When the reaction Rh(C2H4)2(Cp)* → Rh(C2H4)(Cp)* + C2H4* on Rh(211) precovered with 11.2 H per nm² (1.78 nm² cell) is calculated with harmonic transition-state theory on r2SCAN+rVV10//rev-vdW-DF2 (remark: the same calculation in rev-vdW-DF2 missed its lab check on clean surfaces' barriers; the slab's lower magnetic state isn't used; may be too fast, as any rise to the separated fragments isn't counted; further bonds break past the saddle), the log10 of the reactive sticking probability at 300 °C, assuming no blocking by the layer is 0.0. We ran HSE06 on Re on Hf's site in HfSiO4 (space group I41/amd) and found that its most positive stable charge state is 3 e. When gaseous RhCp(SMe2) (name: (cyclopentadienyl)(dimethyl sulfide)rhodium) is calculated with G0W0@ωB97X-D3(BJ)//ωB97X-D3(BJ) (remark: not checked against measurements; a ground state's spin is unsure), the ionization energy of occupied level 25, counted from the highest, degenerate levels grouped is 21.9 eV, the ionization energy of occupied level 26, counted from the highest, degenerate levels grouped is 23.2 eV, the ionization energy of occupied level 27, counted from the highest, degenerate levels grouped is 25.5 eV and the ionization energy of occupied level 28, counted from the highest, degenerate levels grouped is 26.3 eV. We ran r²SCAN on cleavage along the (100) plane of cubic strontia (SrO) (space group Fm-3m) (cut between atomic planes 2.58 Å apart, with Sr and O outermost on both sides) and found that its dangling-bond density of the as-cut surface is 15.0 per nm² and its longitudinal elastic constant normal to the plane is 183 GPa. We ran r²SCAN on interstitial N at the coincidence interface of C54 TiSi2(001) with N-terminated TiN(111) (most stable interstitial site, one solute atom per 1.38 nm², matched at 7:19 surface cells, rotated by 4.2°, TiN strained by -3.1% and -3.6%, with a the shortest axis and c the longest) (remark: not checked against measurements; an idealized interface, with no sites tried inside the TiN) and found that its segregation energy relative to an interstitial site in bulk TiSi<sub>2</sub> (negative = favourable) is -1.80 eV. When a gain peak (mostly the symmetric N-H stretch of weakly hydrogen-bonded NH2 bonded to Ga) in the infrared difference spectrum (after less before, reacting groups only, field normal to the surface, 20 cm-1 line width) of the step N-H* + HfCl4 → N-HfCl3* + HCl on (10-10) face of GaN whose topmost Ga atoms each carry one NH<sub>2</sub> and whose topmost N atoms each carry one H (1.0 nm² cell) is calculated with r2SCAN+rVV10 (remark: not checked against measurements; the product may have lower forms), the IR band strength gained per cell, quoted for a single line with the same peak height is 7.4 km/mol. When niobium atoms randomly occupying aluminum lattice sites in tetragonal copper dialuminide (CuAl<sub>2</sub>) (space group I4/mcm) (2.9 per 100 lattice sites, or 4% of the Al sites) is calculated with LDA on PBEsol geometries (remark: many defects may have changed form on relaxing), the electronic density of states at the Fermi energy, N(E<sub>F</sub>) is 0.34 states/(eV atom). When the reaction Zr(CH3O)(MeCp)* → Zr(MeCp)* + CH3O* on Si-terminated ZrSi2(021) (axes c < a < b) is calculated with harmonic transition-state theory on RPBE//rev-vdW-DF2, the log10(k<sub>f</sub>/s⁻¹) at 200 °C is 8.6, the log10(k<sub>f</sub>/s⁻¹) at 300 °C is 9.4, the log10(k<sub>f</sub>/s⁻¹) at 400 °C is 10.0 and the lg(k<sub>rev</sub>/s⁻¹) at 300 °C, site-normalised, unit coverages is 4.9. We ran PBEsol ΔSCF on r2SCAN+rVV10 geometries on a surface Ir atom (bonded to 9 Ir, and to O of the adsorbate; 1.2 Å below the adsorbate-free surface's top heavy atom) beside intact adsorbed SiMe3(OH) on p(2×2)-O/Ir(111) (0.25 ML, fcc hollow) (coverage 0.98 per nm²) (remark: its lab check passed, but had no case like this) and found that its Ir 4f7/2 binding energy (referenced to the Fermi level, calibrated to one measured line) is 60.47 eV and its binding energy offset of the iridium 4f7/2 photoemission peak from the substrate's own peak is -0.33 eV. When the band of the symmetric C-H stretch of CH2 bonded to C and Mo (one mode per cell) at the reacting site after the step O-MoCl4* + BEt3 → O-MoEtCl3* + BEt2Cl (earlier: MoCl5 binds at O-H and loses Cl as HCl) on α-cristobalite SiO<sub>2</sub>(101) slab bearing 4.9 single silanols (≡Si-OH) per square nanometer of surface (1.6 nm² cell) is calculated with GGA-PBEsol (remark: the product may have lower forms), the avg. bond length (stretching bonds) is 1.098 Å. We ran DD-RSH-CAM on Ir<sub>Ge</sub> in rutile germanium oxide (remark: spin-orbit coupling matters here, and is left out; less sure for a partly filled d or f shell; a charge may not be stable; the host's gap may be too wide) and found that its trap level E<sub>t</sub> − E<sub>v</sub> (3+/2+) is 0.24 eV, its trap depth E<sub>c</sub> − E<sub>t</sub> (3+/2+) is 4.96 eV, its trap level E<sub>t</sub> − E<sub>v</sub> (2+/+) is 0.41 eV and its trap depth E<sub>c</sub> − E<sub>t</sub> (2+/+) is 4.78 eV. When a Si vacancy defect near the (111) Si/SiO<sub>2</sub> interface (1.5 Å into the Si from interface 2, at a site bonded to 4 Si) is calculated with r²SCAN (remark: one site in one model; the defect moves or rebonds away from this site; includes a wider rearrangement of the stack; the carrier is trapped on other atoms nearby; the same calculation in HSE06 missed its lab check), the disproportionation energy U_eff for 2 D^q → D^(q+1) + D^(q−1), q = 0 is 1.06 eV.